Calculated properties

LDA (VWN) run on HfOTe (space group P3m1) finished: density of states within about 0.2 eV of the Fermi energy = 0.296 states/eV per atom, avg. Fermi velocity vF = 3.188 10⁵ m/s